First-principles data

Q: What does PBEsol give for ordered Hf₀.₅Ti₀.₅SiO₄ [Immm]?
A: The computed band gap is 1.40 eV.

Q: What does HSE12s+SOC give for the (110) surface plane of InZnPt [F4̄3m] (t_film = 4.3 Å)?
A: The computed band gap is 0.00 eV.

Task: estimate the HSE06 result for the (100) surface plane of BaSrCdPBi [Cmc2₁] (t_film = 6.9 Å).
Answer: computed band gap 0.59 eV

Task: estimate the HSE06+D3(BJ) result for a two-dimensional crystal of VZrTe₄ [P2/m] (2-layer).
Answer: computed band gap 0.00 eV

Task: estimate the HISS result for Al₆Ni₃Co₂Ru [Pmm2].
Answer: computed band gap 0.00 eV

Task: estimate the LDA result for SnInAu₂Ba [I4̄m2].
Answer: computed band gap 0.00 eV

Q: What does HSE06 give for a (100) slab of PtCo₂Si₂ (ca. 13 Å thick, in the ordered crystal's own setting, outermost Co sites occupied by Ir)?
A: The computed band gap is 0.00 eV.

Task: estimate the HSE06 result for YAu4Zn3 [R-3m].
Answer: computed band gap 0.00 eV

Q: What does GW (G0W0 from PBE) give for ordered Cs₁.₅Rb₀.₅GeCl₃Br [Amm2]?
A: The computed band gap is 2.75 eV.

Q: What does r2SCAN give for SnNi₂La₂ [P4/mbm]?
A: The computed band gap is 0.00 eV.

Task: estimate the HSE06 result for the (100) surface plane of CrInScF₆ [C2] (t_film = 8.7 Å).
Answer: computed band gap 4.00 eV

Task: estimate the HSE06 result for Ta4SnC2P [P-6m2].
Answer: computed band gap 0.00 eV

Task: estimate the BLYP result for a (0001) slab of tricopper silicide (≈8 Å thick, Cu → Ag substitution at the outermost Cu sites).
Answer: computed band gap 0.00 eV

Q: What does HSE06 give for the (010) surface plane of SnZnSc [Pnma] (t_film = 8.6 Å)?
A: The computed band gap is 0.00 eV.

Task: estimate the HSE06 result for Pb₃Cu₂Ti₃ [P6̄2m].
Answer: computed band gap 0.00 eV

Q: What does AM05 give for MoSi2-type PdTi₂ [I4/mmm]?
A: The computed band gap is 0.00 eV.